Computed values

* IrO2 in P42/mnm, cleavage along the (110) plane, rutile-type structure, cut between atomic planes 0.74 Å apart, with O outermost on both sides: r²SCAN (remark: not checked against measurements; may be of another magnetic state) relaxed work of separation (both faces together, in the 1×1 cell) 3.54 J/m², rigid work of separation (both faces together, unrelaxed) 3.69 J/m², peak traction (in rigid separation) 34.5 GPa, opening at the peak traction 0.37 Å, rigid work of separation per broken bond 2.31 eV
* the aqueous cleavage of the Si-O bond of Si(OH)3-OSO2OH (a cluster model of SiO2 in sulfuric acid) by H3PO4 with H3O⁺, 3 further explicit waters, etchant at 1 mol/L, its parts already together, associative path: r2SCAN-D4/SMD//B3LYP-D4 (remark: this method missed its lab check) Gibbs energy barrier at 25 °C (largest rise from the reactants or any minimum reached first) 44.4 kJ/mol, log10 of the Eyring rate per bond in s⁻¹ (25 °C, 1 mol/L of preassociated etchant) 5.0
* a-In-Zn-O (cation ratio In:Zn = 2:1), O atom (of a hydroxyl; neighbours In at 2.11 Å (which has 5 O), In at 2.28 Å (6 O); H at 0.994 Å; 0.99 Å from the defect) at interstitial H (charge +1; as a hydroxyl; nearest metals Zn at 2.5 Å, In at 2.6 Å, In at 2.6 Å, Zn at 2.7 Å and In at 2.8 Å): r2SCAN with half a core hole (remark: such values missed their lab check; a learned potential made the glass) shift of the onset of the O K-edge absorption (relative to the same atom without the defect) 2.07 eV, shift of the centroid of the O K-edge absorption (relative to the same atom without the defect) 1.51 eV
* a-Ga-Zn-O (cation ratio Ga:Zn = 1:1), O atom (bonded to 2 Ga and 1 Zn at 1.83 to 2.05 Å), defect-free, quenched sample 3: r2SCAN with semicore states (remark: such values missed their lab check; a learned potential made the glass) quadrupole coupling C_Q of ¹⁷O 5.04 MHz